DFT results

formula  symmetry  system  theory  remark  result
YTaIr$_2$Sb$_2$  Pmn2$_1$, No. 31  -  GGA-PBEsol  without LO-TO splitting  highest optical phonon frequency at Γ 229 cm⁻¹
Fe2CoB2  P4/mbm  (101) surface, 6.3 Å film  PET-OMat-S (machine-learned potential)  -  E$_{surf}$ 2.8 J/m²
FrRbK$_2$Br$_4$  P2/m, No. 10  -  HSE  -  theoretical electronic band gap 5.2 eV
(001)-oriented KGaH$_2$ surface  Cmcm, No. 63  9.0 Å film  r2SCAN+D3(BJ)-ATM+SOC  doubtful: it includes the strain energy of another functional's geometry  E$_{surf}$ 0.6 J/m²
Fe3RhCo2  P4/mmm  -  HISS  -  magnetic moment per atom 2.5 Bohr magnetons per atom
Mg5Al9  R-3m  Si substituting for Al (site 1 of 3), 1 in 36  GGA-PBEsol  -  N(E) within ~0.4 eV of E$_F$ 0.416 states/eV per atom
Hg3Zn5S6Se2  P3m1  -  r²SCAN  -  lattice parameter a 3.957 Å; unit-cell parameter c 26.61 Å
(100)-oriented CaHOF surface  Pmn2$_1$, No. 31  10.6 Å film  GGA-PBEsol  -  theoretical electronic band gap 4.3 eV
Bi$_2$InSb$_3$Te$_9$  P3m1, No. 156  -  optB88-vdW  -  theoretical energy separation between the highest filled and lowest empty states 0.128 eV
RhCo2Al3  P4/mmm  -  MACE-MPA-0 (machine-learned potential)  -  enthalpy of formation -0.8 eV atom⁻¹
ScHfGa$_6$  P4/mmm, No. 123  neutral hafnium-on-scandium antisite defect, 32-atom cell, from the pure elements  r2SCAN+SOC  -  defect formation enthalpy ΔH$_f$ 0.6 eV
RhNiSiGe$_3$  Cm, No. 8  -  GGA-PBEsol  -  atomic volume 16 Å³ per atom